formula, symmetry, case, method, remark, m_e* [mₑ]
KIrO2, "P-3m1, No. 164", -, mBJ, -, 1.32
C6Cl2N2S4, P21/c, +1.2% biaxial strain in the (001) plane, HSE06+D3, -, 1.78
SbCl5, "P2_1/c, No. 14", at a pressure of 4 GPa, vdW-DF3-opt2, -, 2.02
La2SiO5, "C2/c, No. 15", +1.5% isotropic strain within the (001) plane, HSE12s, -, 0.67
C28H24N2O4Se4, P-1, -, r2SCAN+rVV10, doubtful, 2.05
GaAl2P3, "Cc, No. 9", -1% uniaxial strain parallel to [100], HSE06, -, 0.33
CdZnGeSe4, "I-4, No. 82", "-4.5% (001) biaxial strain, out-of-plane dimension fixed", HSE06, -, 0.17
Ag2O3, Fdd2, "+2% biaxial strain in the (100) plane, other dimensions held", PBEsol, -, 0.93
BeTe, "F-43m, No. 216", +1.6% isotropic strain within the (111) plane, mBJ, -, 0.41
HgCN2, "P2_1/c, No. 14", at a pressure of 8 GPa, optB88-vdW, -, 0.57
NaTaF6, "P4_2/mcm, No. 132", -, SG4, doubtful, 7.22
ordered Zn0.5Cd0.5Te, "P-4m2, No. 115", "under uniaxial strain of +3% in the [110] direction, other dimensions fixed", LDA, -, 0.05